| Compound | Space group | System | Method | Remark | Classical electron trapping barrier from configuration-coordinate potential energy curves, defect charge 0 before capture [eV] |
|---|---|---|---|---|---|
| monoclinic hafnium oxide | P21/c | pair made of a missing O atom and a Ba-on-Hf substitution, 3-fold Hf-coordinated O site, mean distance 2.08 Å, total magnetic moment 0 μB for q = 0 and 1 μB for q = -1 | DFT-r2SCAN | such barriers missed their lab check, and real ones can be far lower | 0.07 |